DFT results

Calculations on Na₆InSn₂ (R-3m) with r2SCAN yield a real dielectric function ε1(633 nm) of 1.9 and a dielectric loss factor ε″ at 633 nm wavelength of 12.
With r2SCAN+rVV10, we obtain for La₄SnSb₂ (I-42d) a real dielectric function ε1(633 nm) of 5.9 and a dielectric loss factor ε″ at 633 nm wavelength of 8.4.
Calculations on Pd₄Sn₃ (I4/mmm) with r2SCAN yield a real dielectric function ε1(633 nm) of -13 and a dielectric loss factor ε″ at 633 nm wavelength of 17.
With r2SCAN, we obtain for Ca₂Pt₃AgGa₄ (P-4m2) a real dielectric function ε1(633 nm) of -13 and a dielectric loss factor ε″ at 633 nm wavelength of 12.